the gas-phase dissociative ionization e⁻ + WMe6 → WMe5⁺ + CH3 + 2 e⁻ by ωB97M-V//ωB97X-D3(BJ) (remark: not checked against measurements) => thermochemical threshold energy at 0 K 8.10 eV
the gas-phase dissociative ionization e⁻ + EtOH → CH2OH⁺ + CH3 + 2 e⁻, parent molecule: ethanol by CCSD(T)//ωB97X-D3(BJ) => thermochemical threshold energy at 0 K 11.18 eV
gas-phase dissociative ionization e⁻ + HfF4(SMe2) → HfF3(SMe2)⁺ + F + 2 e⁻ by ωB97M-V//ωB97X-D3(BJ) (remark: not checked against measurements) => thermochemical threshold energy at 0 K 12.67 eV
the gas-phase dissociative electron attachment e⁻ + TeO(OH)2 → TeO(OH)⁻ + OH by B2GP-PLYP-D3(BJ)//ωB97X-D3(BJ) (remark: not checked against measurements) => thermochemical threshold energy at 0 K 1.50 eV
dissociative ionization of gaseous CF₃ into CF₂ + F⁺ + 2 e⁻ by electron impact by PBE0-D3(BJ)//ωB97X-D3(BJ) (remark: not checked against measurements) => thermochemical threshold energy at 0 K 21.29 eV
POI + I⁻ channel of DEA to gaseous POI₂ by ωB97M-V//ωB97X-D3(BJ) (remark: not checked against measurements) => thermochemical threshold energy at 0 K -2.47 eV
O⁻ + HfBr⁺ ion-pair channel of gas-phase HfOBr under electron impact by CCSD(T)//ωB97X-D3(BJ) (remark: not checked against measurements) => thermochemical threshold energy at 0 K 13.13 eV
the gas-phase dissociative ionization e⁻ + AlMe(OH) → AlMe + OH⁺ + 2 e⁻ by r2SCAN-D4//ωB97X-D3(BJ) (remark: not checked against measurements) => thermochemical threshold energy at 0 K 17.18 eV
the gas-phase ion-pair formation e⁻ + BMe2(NEt2) → BMe(NEt2)⁺ + CH3⁻ + e⁻ by r2SCAN-D4//ωB97X-D3(BJ) (remark: not checked against measurements) => thermochemical threshold energy at 0 K 9.63 eV
gas-phase dissociative ionization e⁻ + RhCp(C2H4) → RhCp + C2H4⁺ + 2 e⁻ by B2GP-PLYP-D3(BJ)//ωB97X-D3(BJ) (remark: not checked against measurements) => thermochemical threshold energy at 0 K 12.41 eV
gas-phase electron-impact dissociative ionization Pt(O₂CH) + e⁻ → O₂CH⁺ (rearranged) + Pt + 2e⁻ by r2SCAN-D4//ωB97X-D3(BJ) (remark: not checked against measurements; a ground state's spin is unsure) => thermochemical threshold energy at 0 K 10.81 eV
neutral F loss channel in DEA to gaseous HfF₄(PH₃) leaving HfF₃(PH₃)⁻ as a loosely bound complex by PBE0-D3(BJ)//ωB97X-D3(BJ) (remark: not checked against measurements) => thermochemical threshold energy at 0 K 5.92 eV
Br⁻ + RuO⁺ ion-pair channel of gas-phase RuOBr under electron impact by CCSD(T)//ωB97X-D3(BJ) (remark: not checked against measurements; some of this molecule's thresholds have a large triples correction; a ground state's spin is unsure; spin-contaminated) => thermochemical threshold energy at 0 K 8.36 eV
the gas-phase dissociative electron attachment e⁻ + BF3(thf) → BF3⁻ + THF, thf: tetrahydrofuran by PBE0-D3(BJ)//ωB97X-D3(BJ) (remark: not checked against measurements) => thermochemical threshold energy at 0 K 1.11 eV
gas-phase dissociative electron attachment e⁻ + AsH(NHMe)2 → AsH(NHMe)⁻ + NHMe by B2GP-PLYP-D3(BJ)//ωB97X-D3(BJ) (remark: not checked against measurements) => thermochemical threshold energy at 0 K 1.79 eV
O⁻ + CF⁺ ion-pair channel of gas-phase FCO under electron impact by PBE0-D3(BJ)//ωB97X-D3(BJ) (remark: not checked against measurements) => thermochemical threshold energy at 0 K 15.01 eV
gas-phase dissociative electron attachment e⁻ + nPr → C3H6 + H⁻, parent molecule: propyl radical by r2SCAN-D4//ωB97X-D3(BJ) (remark: not checked against measurements) => thermochemical threshold energy at 0 K 0.91 eV
F⁻ + BeF⁺ ion-pair channel of gas-phase BeF₂ under electron impact by CCSD(T)//ωB97X-D3(BJ) (remark: not checked against measurements) => thermochemical threshold energy at 0 K 12.93 eV
Ir(CO)⁻ + PF₃ channel of dissociative attachment to Ir(CO)(PF₃) in the gas phase by r2SCAN-D4//ωB97X-D3(BJ) (remark: not checked against measurements; includes a large, rough spin-orbit shift) => thermochemical threshold energy at 0 K 0.67 eV
gas-phase dissociative ionization e⁻ + B(allyl)Me2 → B(allyl)Me + CH3⁺ + 2 e⁻ by CCSD(T)//ωB97X-D3(BJ) (remark: not checked against measurements) => thermochemical threshold energy at 0 K 13.52 eV
dissociative ionization of gaseous Si(SiH₃)Cl₃ into Si(SiH₃)Cl₂ + Cl⁺ + 2 e⁻ by electron impact by CCSD(T)//ωB97X-D3(BJ) (remark: not checked against measurements) => thermochemical threshold energy at 0 K 17.51 eV
gas-phase dissociative ionization e⁻ + GeMe3Et → GeMe2Et + CH3⁺ + 2 e⁻ by B2GP-PLYP-D3(BJ)//ωB97X-D3(BJ) (remark: not checked against measurements) => thermochemical threshold energy at 0 K 13.17 eV
the gas-phase dissociative ionization e⁻ + IrH(CO) → IrH⁺ + CO + 2 e⁻ by r2SCAN-D4//ωB97X-D3(BJ) (remark: not checked against measurements; includes a large, rough spin-orbit shift) => thermochemical threshold energy at 0 K 11.64 eV
gas-phase ion-pair formation e⁻ + SiH2(OEt)2 → SiH(OEt)2⁺ + H⁻ + e⁻ by CCSD(T)//ωB97X-D3(BJ) (remark: not checked against measurements) => thermochemical threshold energy at 0 K 9.49 eV